{"formula": "bare GaAs(110)", "case": "etch step *GaCl2 + Cl2(g) → *GaCl2-Cl + Cl (on 1 As), where Cl is shared with Ga (Cl2 splitting its Cl-Cl bond; once the site has reacted with 2 Cl2), 1.35 nm² cell", "xc": "r²SCAN+rVV10", "zero-point correction to the reaction energy (from the separated reactants to the product) [eV]": 0.02}
{"formula": "bare monoclinic HfO2(001)", "case": "etch step *HfCl2 + HCl(g) → *HfCl2-Cl + H (on 1 O), where Cl is shared with Hf (HCl splitting its H-Cl bond; once the site has reacted with 2 HCl), 1.06 nm² cell", "xc": "r²SCAN+rVV10", "remark": "the surface is metastable, as it has a lower form", "zero-point correction to the reaction energy (from the separated reactants to the product) [eV]": 0.14}
{"formula": "5-coordinated surface site of GaF3 (01-12)", "case": "ligand transfer F* + AlCl(CH3)2 → Cl* + AlF(CH3)2, which hands Cl to a top Ga atom (originally bonded to 5 F; already with 2 Cl in place of as many F), A = 2.01 nm² per surface cell", "xc": "r²SCAN+rVV10", "remark": "other bonds change too; the ligand ends on another atom", "zero-point correction to the reaction energy (from the separated reactants to the separated products) [eV]": -0.01}
{"formula": "hydroxylated α-Al2O3(0001), with 15.3 bridging OH per nm²", "case": "reaction O-AlBr2* + H2O → O-AlBr(OH)* + HBr (co-reactant's ligand exchange; following O-H* + AlBr3 → O-AlBr2* + HBr; the grafted Al is bonded to one O and two OH of the surface), 1.37 nm² cell", "xc": "r²SCAN+rVV10", "remark": "other bonds change too", "zero-point correction to the reaction energy (from the separated reactants to the separated products) [eV]": -0.04}
{"formula": "bare Ge(100) with asymmetric dimers in a p(2×2) arrangement", "case": "reaction AlMe3 → AlMe2* + Me* (dissociative adsorption), lateral cell area of 1.28 nm²", "xc": "r²SCAN+rVV10", "zero-point correction to the reaction energy (from the separated reactants to the product) [eV]": 0.09}
{"formula": "sp²-bonded amorphous BN", "case": "reaction B-N + HCl → B-Cl + H-N of one molecule with one B-N bond, for one representative 1.46 Å B–N bond, attacked B coordinated by 3 N, leaving N by 3 B, at 121° and 129° to the breaking bond", "xc": "r²SCAN+rVV10", "remark": "the glass is a bond-switching model; the molecule splits at another bond first", "zero-point correction to the reaction energy (from the free gas and the empty glass) [eV]": 0.19}
{"formula": "bare zinc-blende ZnS(110)", "case": "etch step SF6(g) → F and SF5, at the surface (SF6 breaking its S-F bond), 1.22 nm² cell", "xc": "r²SCAN+rVV10", "remark": "other bonds change too", "zero-point correction to the reaction energy (from the separated reactants to the product) [eV]": -0.18}
{"formula": "Si(100)-(2×1):H with one H per dimer atom", "case": "etch step (*Si)2(*SiH)Si• + SF4(g) → (*Si)2(*SiH)SiF + SF3(g) (the dangling bond taking F from SF4), 1.18 nm² slab model", "xc": "r²SCAN+rVV10", "remark": "a structure isn't fully relaxed", "zero-point correction to the reaction energy (from the separated reactants to the separated products) [eV]": -0.04}
{"formula": "otherwise clean Si(001)-(2×1) with one subsurface Ge atom directly below the reaction site", "case": "reaction SiH3* → SiH2* + H* (decomposition of an adsorbed fragment; the group's H moves to a surface Si atom that is three or more bonds from its site) at the two atoms of one dimer (Si-SiH3 and Si-H), lateral cell area of 2.36 nm²", "xc": "r²SCAN+rVV10", "remark": "a bare dimer is flat rather than buckled in some state", "zero-point correction to the reaction energy [eV]": -0.04}
{"formula": "α-cristobalite SiO2(101) with single silanols (one OH per surface Si) at 4.9 per nm²", "case": "reaction O-H* + VCp2 → O-V(C5H5)* + CpH (first ligand exchange), lateral cell area of 1.63 nm²", "xc": "r²SCAN+rVV10", "remark": "a second program differs on some of this step's energies", "zero-point correction to the reaction energy (from the separated reactants to the separated products) [eV]": -0.05}
{"formula": "amorphous-phase Ta2O5", "case": "reaction Ta-O + HBr → Ta-Br + H-O of one molecule with one Ta-O bond, single site chosen for a low-energy TS and product: bond length 1.9 Å, Ta under attack bound to 5 O, departing O bound to 2 Ta with a bond angle of 147°", "xc": "r²SCAN+rVV10", "remark": "a learned potential made the glass; other bonds change too; the attacked bond doesn't fully break", "zero-point correction to the reaction energy (from the free gas and the empty glass) [eV]": 0.16}
{"formula": "clean InAs(111)B-2×2", "case": "reaction Sb(CH3)3(g) → Sb(CH3)2* + CH3* (dissociative adsorption) at two atoms of one trimer (bare As and bare As), 1.92 nm² cell", "xc": "r²SCAN+rVV10", "remark": "other bonds change too", "zero-point correction to the reaction energy (from the separated reactants to the product) [eV]": 0.04}